Computed values

[PBEsol on rescaled r2SCAN geometries] CuAl2 [I4/mcm], O trapped at a vacancy of Cu (remark: not checked against measurements): log10 of the vacancy concentration per host atom required to trap 50% of the O at 100 °C = -2.6, log10 of the vacancy concentration per host atom required to trap 50% of the O at 400 °C = -1.9, log10 of the vacancy concentration per host atom required to trap 50% of the O at 800 °C = -1.6
[r2SCAN+rVV10 on rescaled r2SCAN geometries] titanium disilicide [Fddd], O bound to the Ti vacancy (remark: not checked against measurements): log10 of the vacancy concentration per host atom required to trap 50% of the O at 100 °C = -22.4, log10 of the vacancy concentration per host atom required to trap 50% of the O at 400 °C = -12.6, log10 of the vacancy concentration per host atom required to trap 50% of the O at 800 °C = -8.0
[PBEsol on rescaled r2SCAN geometries] osmium [P63/mmc], O bound to a monovacancy (remark: not checked against measurements): log10 of the vacancy concentration per host atom required to trap 50% of the O at 100 °C = -50.3, log10 of the vacancy concentration per host atom required to trap 50% of the O at 400 °C = -28.0, log10 of the vacancy concentration per host atom required to trap 50% of the O at 800 °C = -17.7
[DFT (r2SCAN)] Ni2Al3 [P-3m1], O bound to the Al vacancy, energetically preferred site on the Al sublattice (remark: not checked against measurements; includes the vacancy's move to another kind of site): log10 of the vacancy concentration per host atom required to trap 50% of the O at 100 °C = -10.7, log10 of the vacancy concentration per host atom required to trap 50% of the O at 400 °C = -6.0, log10 of the vacancy concentration per host atom required to trap 50% of the O at 800 °C = -3.9
[DFT (r2SCAN)] TiAlN2 [I41/amd], O bound to the N vacancy (remark: not checked against measurements): log10 of the vacancy concentration per host atom required to trap 50% of the O at 100 °C = -86.8, log10 of the vacancy concentration per host atom required to trap 50% of the O at 400 °C = -48.2, log10 of the vacancy concentration per host atom required to trap 50% of the O at 800 °C = -30.3
[RPBE on rescaled r2SCAN geometries] RhAl [Pm-3m], O trapped at a vacancy of Rh (remark: not checked against measurements): log10 of the vacancy concentration per host atom required to trap 50% of the O at 100 °C = -29.6, log10 of the vacancy concentration per host atom required to trap 50% of the O at 400 °C = -16.7, log10 of the vacancy concentration per host atom required to trap 50% of the O at 800 °C = -10.7
[PBEsol on rescaled r2SCAN geometries] vanadium [Im-3m], O bound to a monovacancy (remark: not checked against measurements; run without spin, though r2SCAN would give the crystal moments): log10 of the vacancy concentration per host atom required to trap 50% of the O at 100 °C = -6.7, log10 of the vacancy concentration per host atom required to trap 50% of the O at 400 °C = -3.8, log10 of the vacancy concentration per host atom required to trap 50% of the O at 800 °C = -2.5
[r2SCAN+rVV10 on rescaled r2SCAN geometries] purple plague [Fm-3m], O bound to the Au vacancy (remark: not checked against measurements): log10 of the vacancy concentration per host atom required to trap 50% of the O at 100 °C = -28.0, log10 of the vacancy concentration per host atom required to trap 50% of the O at 400 °C = -15.7, log10 of the vacancy concentration per host atom required to trap 50% of the O at 800 °C = -10.0
[PBEsol on rescaled r2SCAN geometries] Ti2AlC [P63/mmc], O bound to the C vacancy (remark: not checked against measurements): log10 of the vacancy concentration per host atom required to trap 50% of the O at 100 °C = -41.5, log10 of the vacancy concentration per host atom required to trap 50% of the O at 400 °C = -23.2, log10 of the vacancy concentration per host atom required to trap 50% of the O at 800 °C = -14.7
[DFT (r2SCAN)] cobalt aluminide [Pm-3m], O bound to the Co vacancy (remark: not checked against measurements; run without spin, though r2SCAN would give the crystal moments): log10 of the vacancy concentration per host atom required to trap 50% of the O at 100 °C = -29.2, log10 of the vacancy concentration per host atom required to trap 50% of the O at 400 °C = -16.3, log10 of the vacancy concentration per host atom required to trap 50% of the O at 800 °C = -10.3